CsSnIClBr (space group Pmm2, No. 25), periodic 2/2 multilayer by DFT (r2SCAN) => mean bond length at the Cl site for 2-fold coordination 2.895 Å